| Compound | Symmetry | Case | Method | Result |
|---|---|---|---|---|
| Ge1 Se1 Te1 | #33 | - | r2SCAN+rVV10 | K_0 19 GPa |
| Zn2Ge3Ta2O13 | P-1 | - | DFT-r2SCAN | shear modulus G 78 GPa; E 206 GPa |
| RbSc8Cl8 | R-3m | - | r2SCAN+rVV10 | volume per atom 26.6 A^3/atom |
| cuprous selenide | #90 | - | DFT-r2SCAN | shear modulus G 19 GPa; E 46 GPa |
| Al5 Co4 Mn1 (120) surface | #83 | - | DFT-r2SCAN | surface energy 2.11 J m-2 |
| TaW2Mo2 | P4/nmm | dilute Cu solute | DFT-r2SCAN | Cu solution energy E_sol 1.78 eV; heat of solution of copper at its solubility limit 1.78 eV; Cu-induced volume change per dopant atom -4.9 Å³; heat of solution at saturation minus that from the element 0.00 eV |
| Ba8 O24 Ti7 Zr1 | #107 | - | G0W0 with spin-orbit coupling | calculated E_gap 3.60 eV |
| O7 Pb2 Pd2 (110) surface | #227 | - | DFT-r2SCAN | surface energy 0.74 J m-2 |
| F5 Ga2 H2 N1 (20-1) surface | #5 | - | DFT-r2SCAN | ionization energy 9.35 eV |
| K1 Pt4 Y1 | #166 | - | DFT-PBEsol | shear modulus G 54 GPa; E 143 GPa |
| diaspore-type gallium oxide hydroxide | - | - | DFT-r2SCAN | K_0 141 GPa |
| KSr2Cr4P4 | P4mm | - | DFT-HSE06 | calculated E_gap 0.00 eV |